Calculations on the band of the O-H stretch of hydrogen-bonded OH bonded to Si (the higher in wavenumber of 2 such; one mode per cell) at the reacting site after the step O-H* + SiMe3(NMe2) → O-SiMe3* + HNMe2 on α-quartz SiO2(0001) surface with 9.7 geminal silanols/nm² (lateral cell size 1.4 nm²) with PBEsol (remark: not checked against measurements; the product may have lower forms) yield a per-cell infrared absorption intensity for light polarized normal to the surface of 0.0 km/mol. Calculations on the band of the Si-Si stretch of SiH3 bonded to Si (mixed with the motion of the slab's own bonds; one mode per cell) at the reacting site before the step SiH3* → SiH* + H2(g) (at two bonded surface atoms (Si-SiH3 and Si-H)) on otherwise H-passivated (110) surface of Si (lateral cell size 1.3 nm²) with r²SCAN+rVV10 (remark: not checked against measurements; less sure, as it couples to atoms that were held) yield a per-cell infrared absorption intensity for light polarized normal to the surface of 0.1 km/mol. With rev-vdW-DF2, we obtain for the band of the symmetric N-C stretch of CH3 bonded to N (mixed with the bend of OH bonded to two Al; rock of CH3 bonded to N; one mode per cell) at the reacting site after the step O-H* + SiMe2(NMe2)2 → O-SiMe2(NMe2)* + HNMe2 on hydroxylated α-Al2O3(0001) (15.3 bridging OH/nm²) (lateral cell size 1.4 nm²) (remark: not checked against measurements; the product may have lower forms) a per-cell infrared absorption intensity for light polarized normal to the surface of 22 km/mol. With rev-vdW-DF2, we obtain for the band of the Ti-Cl stretch of Cl bonded to Mo and Ti (one mode per cell) at the reacting site after the step TiCl2* → TiCl* + Cl* (earlier: TiCl4 dissociates at its bond to Cl, then the fragment gives Cl to the face) on pristine Mo(110) (lateral cell size 1.1 nm²) (remark: not checked against measurements; the product may have lower forms) a per-cell infrared absorption intensity for light polarized normal to the surface of 4.1 km/mol. With r²SCAN+rVV10, we obtain for the band of the antisymmetric Hf-N stretch of N bonded to two C and Hf (mixed with the rock of CH3 bonded to N; symmetric N-C stretch of CH3 bonded to N; 2 modes per cell) at the reacting site after the step O-H* + Hf(NMe2)4 → O-Hf(NMe2)3* + HNMe2 on Si0.5Ge0.5(100) with OH on the Si atom and H on the Ge atom of every dimer, alternating sides along the row (lateral cell size 1.2 nm²) (remark: not checked against measurements; one random arrangement of the alloy; the product may have lower forms) a per-cell infrared absorption intensity for light polarized normal to the surface of 5.6 km/mol. With PBEsol, we obtain for the band of the rock of CH3 bonded to Si (the highest in wavenumber of 3 such; 3 modes per cell) at the reacting site after the step O-H* + SiMe3(NMe2) → O-SiMe3* + HNMe2 on amorphous InGaZnO4 with 6.9 OH/nm² (lateral cell size 1.2 nm²) (remark: not checked against measurements; one small patch, and a learned potential made the glass; the product may have lower forms) a per-cell infrared absorption intensity for light polarized normal to the surface of 44 km/mol. With r²SCAN+rVV10, we obtain for the band of the rock of SiH3 bonded to Si (mixed with the motion of the slab's own bonds; 4 modes per cell) at the reacting site after the step Si2H6(g) → SiH3* + SiH3* (at the two atoms of one dimer (bare Si and bare Si)) on otherwise H-terminated Si0.25Ge0.75(001)-(2×1) (lateral cell size 2.5 nm²) (remark: not checked against measurements; the product may have lower forms) a per-cell infrared absorption intensity for light polarized normal to the surface of 0.8 km/mol. Calculations on the band of the symmetric Ru-Si stretch of SiH bonded to three Ru (one mode per cell) at the reacting site after the step SiH3* → SiH2* + H* (earlier: SiH4 dissociates at its bond to H) on pristine Ru(0001) (lateral cell size 1.0 nm²) with r²SCAN+rVV10 (remark: not checked against measurements; other bonds also changed, which the equation doesn't show; the product may have lower forms) yield a per-cell infrared absorption intensity for light polarized normal to the surface of 2.8 km/mol. Calculations on the band of the bend of OH bonded to Hf (one mode per cell) at the reacting site before the step O-H* + MoF6 → O-MoF5* + HF on hydroxylated (-111) face of monoclinic-phase HfO2 with singly coordinated OH at 2.3 nm⁻² and bridging OH at 2.3 nm⁻² (lateral cell size 1.3 nm²) with PBEsol (remark: not checked against measurements; other bonds also changed, which the equation doesn't show; rough, from few k-points) yield an IR intensity per cell summed over both in-plane directions of 150 km/mol. With r²SCAN+rVV10, we obtain for the band of the C-C stretch of CH3 bonded to C (2 modes per cell) at the reacting site after the step ZnEt2 → ZnEt* + Et* on pristine Ir(111) (lateral cell size 1.0 nm²) (remark: not checked against measurements; noisy force constants; the product may have lower forms) a per-cell infrared absorption intensity for light polarized normal to the surface of 6.0 km/mol. With PBEsol, we obtain for the band of the antisymmetric C-H stretch of CH3 bonded to Si (the higher in wavenumber of 2 such; 2 modes per cell) at the reacting site after the step SiMe3(NMe2) → SiMe3* + NMe2* on bare (0001) facet of β-phase Si3N4 (lateral cell size 1.5 nm²) (remark: not checked against measurements; the product may have lower forms; rough, from few k-points) an IR intensity per cell summed over both in-plane directions of 17 km/mol. With r²SCAN+rVV10, we obtain for the band of the rock of CH3 bonded to N (the 2nd highest in wavenumber of 3 such; one mode per cell) at the reacting site after the step SiMe3(NMe2) → SiMe3* + NMe2* on pristine W(110) (lateral cell size 1.1 nm²) (remark: not checked against measurements; the product may have lower forms) a per-cell infrared absorption intensity for light polarized normal to the surface of 0.0 km/mol. Calculations on the band of the rock of PH2 bonded to Si (one mode per cell) at the reacting site after the step PH3(g) → PH2* + H* (at the two atoms of one dimer (bare Si and bare Si)) on clean Si0.75Ge0.25(001) (2 × 1) (lateral cell size 2.4 nm²) with r²SCAN+rVV10 (remark: not checked against measurements; the product may have lower forms) yield a per-cell infrared absorption intensity for light polarized normal to the surface of 2.3 km/mol. With r²SCAN+rVV10, we obtain for the band of the symmetric Ti-O stretch of O bonded to three Ti (the lower in wavenumber of 2 such; 11 modes per cell) on TiN(111), with a full layer of O in the places of the next N (lateral cell size 0.9 nm²) (remark: not checked against measurements; an idealized termination) a per-cell infrared absorption intensity for light polarized normal to the surface of 0.0 km/mol. Calculations on the band of the rock of CH3 bonded to N (mixed with the umbrella of CH3 bonded to Si; the higher in wavenumber of 2 such; one mode per cell) at the reacting site after the step SiMe3(NMe2) → SiMe3* + NMe2* on adsorbate-free GaAs(110) (lateral cell size 1.4 nm²) with PBEsol (remark: not checked against measurements; the product may have lower forms) yield a per-cell infrared absorption intensity for light polarized normal to the surface of 1.8 km/mol. Calculations on the band of the scissor of BH2 bonded to two Ge (one mode per cell) at the reacting site after the step BH3(g) → BH2* + H* (at the two atoms of one dimer (bare Ge and bare Ge)) on bare Ge(001) slab with the (2×1) reconstruction (lateral cell size 2.6 nm²) with PBEsol (remark: not checked against measurements; other bonds also changed, which the equation doesn't show; the product may have lower forms; rough, from few k-points) yield an IR intensity per cell summed over both in-plane directions of 86 km/mol. With rev-vdW-DF2, we obtain for the band of the antisymmetric deformation of CH3 bonded to Al (mixed with the antisymmetric deformation of CH3 bonded to Al and Rh; 2 modes per cell) at the reacting site before the step Cl* + AlMe2* → AlMe2Cl (earlier: AlMe2Cl monomer dissociates at its bond to Cl) on pristine Rh(111) (lateral cell size 1.0 nm²) (remark: not checked against measurements) a per-cell infrared absorption intensity for light polarized normal to the surface of 0.0 km/mol. With PBEsol, we obtain for the band of the C-C stretch of CH bonded to two C and Cu (mixed with the C-C stretch of CH bonded to two C; the lower in wavenumber of 2 such; one mode per cell) at the reacting site after the step RuCp2 → Ru(C5H5)* + C5H5* on pristine Cu(111) (lateral cell size 0.9 nm²) (remark: not checked against measurements; the product may have lower forms) a per-cell infrared absorption intensity for light polarized normal to the surface of 0.1 km/mol.